optB88-vdW//rev-vdW-DF2 run on H₂O(ads) on Ru(101̄5) at a preadsorbed p-cymene coverage of 0.6 nm⁻², 1.69 nm² cell, cymene: p-cymene (remark: the same calculation in rev-vdW-DF2 missed its lab check on clean surfaces; the search may have missed a lower arrangement of the layer; the clean surface's cell may differ in width) finished: change in adsorption energy from the clean surface (positive if weaker) = 0.00 eV
DFT (r2SCAN) run on AuAl₂ (gold dialuminide) (space group Fm3̄m), B interstitial, ground-state site, B displaces host Au from its site, 8-fold Al coordination, ejected Au off the lattice (remark: rough, from a coarse k-mesh) finished: relaxation volume = -5.3 Å³
DFT (r2SCAN) run on near-interface O vacancy with 2 N substituted for 2 O beside it, for amorphous SiO₂ on amorphous InGaZnO₄, 0.3 Å deep in a-SiO₂, measured from interface 1 (remark: one site in one model; one charge is only metastable; the defect moves or rebonds away from this site; includes a wider rearrangement of the stack; the same calculation in HSE06 missed its lab check) finished: transition level above valence band of amorphous InGaZnO4 (0/-1) = 3.87 eV, transition level above valence band of amorphous InGaZnO4 (0/-2) = 2.79 eV
HSE06 at r2SCAN's lattice run on θ-Al2O3 (space group C2/m), Mg on Al's site next to N on O's site, charge +1, at a 3-fold site of O, C1 symmetry, local vibrational mode: the only one, mainly a stretch of O-N (remark: its lab check passed, but had no case like this) finished: harmonic wavenumber = 1120 cm-1
HSE06-D3(BJ)//r2SCAN+rVV10 run on bare GaN(10-10), etch step (*N)2(*NH)GaBr → the surface without it + GaBr(g) (GaBr leaving; once the site has reacted with 1 HBr), 0.99 nm² cell (remark: not checked against measurements; it's only for a move to another site) finished: reaction energy (to the adsorbed products, before desorption) = 3.65 eV
DFT (r2SCAN) run on TaAl₃ (tantalum trialuminide) (space group I4/mmm), TiAl3-type (D022) structure, pulled in tension along [001] under a constant hydrostatic tension of 2 GPa, other stresses allowed to relax, stress and strain zeroed at the hydrostatic state (remark: past the first instability in r2SCAN) finished: transverse strain (along [100], at 15% tensile strain) = -1.2 %, transverse strain (along [100], at 17.5% tensile strain) = -1.3 %, transverse strain (along [100], at 20% tensile strain) = -1.5 %, transverse strain (along [100], at 22.5% tensile strain) = -1.6 %, transverse strain (along [100], at 25% tensile strain) = -1.6 %, transverse strain (along [100], at 27.5% tensile strain) = -1.7 %
DFT (r2SCAN) run on CuAu-ordered GaAlAs₂ (space group P4̄m2), Mn interstitial, ordered alloy (remark: a lower state may be missing) finished: unpaired electrons (charge +2) = 5, unpaired electrons (charge +1) = 4, unpaired electrons (charge 0) = 3, local moment on the Mn atom (charge +2, in its PAW sphere) = 4.08 μB, local moment on the Mn atom (charge +1, in its PAW sphere) = 3.71 μB, local moment on the Mn atom (charge 0, in its PAW sphere) = 3.14 μB
r2SCAN+rVV10 run on amorphous InGaZnO4 with 6.9 OH per nm², band of the antisymmetric W-F stretch of F bonded to W (mixed with the Ga-O stretch of OH bonded to Ga and In; 2 modes per cell) at the reacting site after the step O-H* + O-WF5* → (O)2WF4* + HF (earlier: WF6 binds at O-H and loses F as HF), 1.2 nm² cell (remark: such values missed their lab check in r2SCAN+rVV10; one small patch, and a learned potential made the glass; the product may have lower forms) finished: harmonic wavenumber (intensity-weighted mean) = 554 cm-1, harmonic wavenumber with D in place of H = 561 cm-1
DFT (r2SCAN) run on amorphous In-Ga-Zn oxide (In:Ga:Zn = 2:3:1), In atom (neighbours O at 2.09, 2.09, 2.10, 2.12 and 2.27 Å; nearest metal Zn at 3.25 Å; 4.39 Å from the defect) at an O vacancy holding one H (charge 0; as H on metal; the missing O was bonded to 1 In, 2 Ga and 1 Zn; nearest metals Ga at 1.9 Å, Zn at 2.1 Å, Ga at 2.5 Å, In at 2.7 Å and Ga at 3.3 Å) (remark: a learned potential made the glass; it may ionize in a larger cell; this form is never the stable one in HSE06) finished: net s spin on the atom (in its PAW sphere) = 0.012 electrons, net p spin on the atom (in its PAW sphere) = 0.003 electrons, net d spin on the atom (in its PAW sphere) = 0.000 electrons
TASK run on V_O carrying 2 extra F atoms near the amorphous SiO₂/orthorhombic HfO₂(100) interface, at a depth of 0.7 Å in orthorhombic HfO₂, measured from interface 1 (remark: one site in one model; a metastable level in HSE06; the same calculation in HSE06 missed its lab check) finished: transition level above valence band of orthorhombic HfO2 (-1/-2) = 5.09 eV
DD-r2SCAN run on β-Si3N4 (space group P63/m), C on N's site next to Mg on Si's site, in its lowest form at each charge (remark: the supercell may bias an open shell's anisotropy; not checked against measurements) finished: slope of the formation energy with tensile biaxial strain in the (001) plane (charge 0) = -382 meV/%, slope of the formation energy with tensile strain under uniaxial stress along [100] (charge 0, minimum over orientations) = -158 meV/%, slope of the formation energy with tensile strain under uniaxial stress along [100] (charge 0, maximum over orientations) = -42 meV/%
LAK on r2SCAN geometries run on amorphous oxide with a metal composition of In:Ga:Zn = 1:4:1, O atom (neighbours Ga at 1.90 Å (which has 5 O), Zn at 1.99 Å (3 O), In at 2.20 Å (5 O), In at 2.22 Å (5 O); 2.56 Å from the defect) at interstitial H (charge -1; as H on metal; nearest metals Zn at 1.8 Å, In at 1.9 Å, Ga at 2.9 Å, Zn at 2.9 Å and In at 3.1 Å) (remark: such values missed their lab check; a learned potential made the glass; usually not the lowest form at this charge) finished: quadrupole coupling C_Q of ¹⁷O = 2.87 MHz, field-gradient asymmetry η = 0.50
DFT (r2SCAN) run on hexagonal lanthanum sesquioxide (space group P3̄m1), complex of a N dopant on an O site and a Si dopant on a La site, ground-state configuration in each charge state (remark: not checked against measurements) finished: lowest principal value of the elastic dipole (positive if it expands the crystal) (charge -2, Fermi level at the valence band top) = 2.3 eV, middle principal value of the elastic dipole (positive if it expands the crystal) (charge -2, Fermi level at the valence band top) = 4.9 eV, highest principal value of the elastic dipole (positive if it expands the crystal) (charge -2, Fermi level at the valence band top) = 9.7 eV
RPBE on r2SCAN geometries run on an extra Ru atom in amorphous Ti37Al27C36, relaxed from the largest voids, mean over sites (remark: the same calculation in r2SCAN missed its lab check; a learned potential made the glass; the glass settled further at some sites; single hops understate the barrier to diffusion) finished: solution energy at the easiest hop's saddle (against bulk Ru) = 0.10 eV
r2SCAN-D4/SMD//B3LYP-D4 run on the aqueous cleavage of the Sc-O bond of Sc(OH)F(H2O)-OSc(OH)2(H2O) (a cluster model of Sc2O3) by water, 3 further explicit waters, in pure water, hydrolysis (remark: this method missed its lab check; the metal has fewer neighbors than in many solids, so may react far more easily than its film; the metal may hold too few waters; ωB97M-V's barriers on metals are below measured ones; forms with a further bridge, which can be much lower, were left out) finished: Gibbs energy barrier at 25 °C (largest rise from the reactants or any minimum reached first) = 33.9 kJ/mol, log10 of the Eyring rate per bond in s⁻¹ (25 °C, in pure water) = 6.8
DFT (PBEsol) run on o-Hf₀.₅Zr₀.₅O₂ (Pca2₁, polar) with 3.12% of O sites vacant and uncompensated, ε = -2% (biaxial), (001) film, Hf₁₆Zr₁₆O₆₂ SQS supercell, uniform P reversal, spacer and polar layers trading places (remark: the same calculation in r2SCAN+rVV10 missed its lab check; real films switch at far lower fields) finished: intrinsic coercive field from the path's steepest slope (forward) = 14.9 MV/cm, intrinsic coercive field from the path's steepest slope (backward) = 11.2 MV/cm
r2SCAN+rVV10 run on a shorted capacitor of wurtzite Al0.86Sc0.14N (0001) between N-ended WN(0001) electrodes, 8 cation planes thick, ordered alloy with zigzag chains of the rarer cation, NiAs-type WN strained to fit the film, abrupt single-domain model, at the interface that the polarization points away from (remark: not checked against measurements; an electrode reconstructed) finished: areal density of contacts from the film's Sc to the electrode's N = 1.6 per nm², shortest length of contacts from the film's Sc to the electrode's N = 2.16 Å, mean length of contacts from the film's Sc to the electrode's N = 2.16 Å, areal density of contacts from the film's Sc to the electrode's W = 4.9 per nm², shortest length of contacts from the film's Sc to the electrode's W = 3.45 Å, mean length of contacts from the film's Sc to the electrode's W = 3.69 Å
LAK on r2SCAN geometries run on amorphous Ga-Zn oxide (Ga:Zn = 1:5), O atom (bonded to 1 Ga and 3 Zn; to 1 Ga and 2 Zn without the defect; 3.13 Å from the defect) at an O vacancy with one H 2.3 Å away (charge -1; as H on metal; the missing O was bonded to 2 Ga and 1 Zn; the metals nearest to the vacant site are Ga at 1.6 Å, Ga at 1.8 Å, Zn at 2.5 Å, Zn at 2.9 Å and Zn at 3.3 Å) (remark: such values missed their lab check; a learned potential made the glass; metals trap two of the electrons, and in HSE06 such forms are almost never as stable as charge +1) finished: quadrupole coupling C_Q of ¹⁷O = 3.70 MHz
harmonic transition-state theory on RPBE//rev-vdW-DF2 run on SiClI₃* → SiI₃* + Cl* on the Si-terminated (101̄1) surface of hexagonal MoSi₂ (remark: the surface itself rearranges) finished: log10 of the reaction probability per collision from the gas (300 °C) = -16.7
a mean-field microkinetic model on optB88-vdW//rev-vdW-DF2 (worse than guessing on published processes) run on thermal ALD of NiAl on Al-terminated NiAl(100) from Ni(EtCp)2, then Al(CH3)2Cl, then H2, doses: 10 Pa for 2 s then 100 Pa for 10 s then 100 Pa for 10 s, with 5 s purges (remark: this model missed its lab check; the model has no sink for the precursor's carbon, so any that stays limits growth; no growth of NiAl; that may be false, as this functional puts deposition too far uphill; not yet steady) finished: net Al growth per cycle (100 °C) = 0.0088 atoms/nm², net Ni growth per cycle (100 °C) = 0.0092 atoms/nm²
DFT (r2SCAN) run on 4H-SiC:Tl (P63mc, [Tl] = 3.0×10²¹ cm⁻³, 6.25% of C sites), periodically repeated neutral dopants, h site coordinated by 4 Si, r2SCAN lattice constants of the pristine host, site symmetry 3m, no SOC (remark: not checked against measurements; the structure may be peculiar to so small a cell; another form is close in energy, and other methods may prefer it) finished: band velocity relative to the undoped band's (corrected for the array's band folding, valence band, at the level that one hole per dopant would reach) = 0.73, spectral weight kept by the unfolded band (valence band, at the level that one hole per dopant would reach) = 63 %, share of the band on Tl (valence band, at the level that one hole per dopant would reach) = 0.3 %, share of the band on the replaced atom before doping (valence band, at the level that one hole per dopant would reach) = 4.6 %
DFT (r2SCAN) run on zinc-blende ZnSe (space group F4̄3m), P dopant on a Se site, charge -1, Td symmetry, local vibrational mode: the only one, 3-fold degenerate finished: share of the mode's kinetic energy (on the defect's P) = 0.79, share of the mode's kinetic energy (on a Zn 2.29 Å from the defect's P, the highest in share of 4 such) = 0.05, share of the mode's kinetic energy (on a Zn 2.29 Å from the defect's P, the 2nd highest in share of 4 such) = 0.05, share of the mode's kinetic energy (on a Zn 2.29 Å from the defect's P, the 3rd highest in share of 4 such) = 0.05, share of the mode's kinetic energy (on a Zn 2.29 Å from the defect's P, the 4th highest in share of 4 such) = 0.05
TASK on r2SCAN geometries run on Si (Fd-3m) with N on 0.463% of the Si sites (2.3×10²⁰ cm⁻³), periodic array of neutral dopants, at the undoped r2SCAN lattice, site symmetry 3m, no spin-orbit coupling (remark: not checked against measurements) finished: computed band gap of the undoped host = 1.024 eV
harmonic transition-state theory on optB88-vdW//rev-vdW-DF2 run on Si₃H₈* dissociation to SiH₃SiH₂* and SiH₃* on the Si-terminated CoSi₂(111) surface at a precoverage of 9.0 Cl nm⁻², supercell area of 1.12 nm² (remark: the same calculation in rev-vdW-DF2 missed its lab check on clean surfaces' barriers; the surface itself rearranges; may include a further rebuilding of the surface; only an estimate, as no saddle converged) finished: log10 of the forward rate constant in s⁻¹ (200 °C) = -14.7, log10 of the forward rate constant in s⁻¹ (300 °C) = -9.8, log10 of the forward rate constant in s⁻¹ (400 °C) = -6.2, log10 of the reaction probability per collision from the gas (300 °C, if the layer doesn't block it) = -21.8
DD-r2SCAN + one-dimensional multiphonon theory with HSE06 coupling run on baddeleyite-type hafnium(IV) oxide, complex of a Ca dopant on a Hf site and a H interstitial, N↑ − N↓ equivalent to 1 μB at q = +2 and 0 μB at q = +1 (remark: the same atoms are lower as another defect; the host also self-traps holes; from an extrapolated curve; such values missed their lab check badly, and real capture can be far faster) finished: direct multiphonon capture cross-section at 300 K (hole capture at charge +1) = 3.3e-17 cm²
DD-r2SCAN run on B1 magnesium monoxide, Hg dopant on a Mg site, N↑ − N↓ equivalent to 1 μB at q = -1 and 0 μB at q = -2 (remark: such values missed their lab check) finished: relaxation energy (charge -1, from the geometry of charge -2) = 1.24 eV, Huang Rhys factor (charge -1, from the geometry of charge -2) = 17, effective phonon energy (charge -1, along the -1/-2 configuration coordinate) = 65 meV, relaxation energy (charge -2, from the geometry of charge -1) = 1.19 eV, Huang Rhys factor (charge -2, from the geometry of charge -1) = 16, effective phonon energy (charge -2, along the -1/-2 configuration coordinate) = 65 meV
HSE06 on r2SCAN geometries run on an extra Ru atom in amorphous As2Se3, charge -1, Fermi level at mid-gap, mean over cells' lowest sites (remark: not checked against measurements; a learned potential made the glass; the guest binds to a flaw of the glass in some cells) finished: solution energy (against a free Ru atom) = -5.75 eV
DD-RSH-CAM run on AlSb (aluminium antimonide) (space group F4̄3m), Re dopant on an Al site finished: highest stable charge = 1 e, lowest stable charge = -1 e
r2SCAN+rVV10 run on initially bare Si(100), with buckled dimers (p(2×2)), after adsorbing 10.2 N per nm², removal of one surface atom as Si(g), 1.18 nm² cell (remark: not checked against measurements; a rebuilt layer, which a real surface needn't reach; an upper bound) finished: removal energy (at the easiest site found, with any ligands taken from the surface) = 3.87 eV
DFT (r2SCAN) run on amorphous In-Ga-Zn oxide (In:Ga:Zn = 4:1:1), In atom (bonded to 6 O; 3.26 Å from the defect) at interstitial H (charge -1; as a hydroxyl; nearest metals Zn at 2.4 Å, In at 2.6 Å, In at 2.7 Å, In at 3.0 Å and In at 3.3 Å) (remark: such values missed their lab check, which had only other elements; a learned potential made the glass; metals trap two of the electrons, and in HSE06 such forms are almost never as stable as charge +1; includes a lasting rearrangement of the glass) finished: quadrupole coupling C_Q of ¹¹⁵In = -230 MHz, field-gradient asymmetry η = 0.56
PBE0-D3(BJ)/SMD//B3LYP-D4 run on aqueous reaction SiF₃-NHSi(NH₂)₃ + OH⁻ (Si–N scission, SiN_x cluster model), explicit solvation by 3 further H2O, 1 mol dm⁻³ etchant, by an associative mechanism (remark: this method missed its lab check; in ωB97M-V/SMD it lies below a neighboring minimum, so is no barrier from that side) finished: Gibbs energy of the third transition state relative to the separated reactants (H transfer, 25 °C) = -24.6 kJ/mol
r2SCAN+rVV10 run on polar orthorhombic HfO₂ (space group Pca2_1) with 6.25% of the cations replaced by Ca and 12.5% by Nb, stress-free, Hf₂₆Nb₄Ca₂O₆₄ SQS supercell, one configuration (remark: not checked against measurements) finished: Hill bulk modulus = 212 GPa, Hill shear modulus = 105 GPa